Simulation summary

Formula  Symmetry  Method  Atomic volume [Å³ per atom]
BaSrTiS4  I4mm  MACE-MPA-0 (machine-learned potential)  25.0
Cs1 Na2 S2 Se2 Ta1  No. 42  DFT (PBEsol)  29.6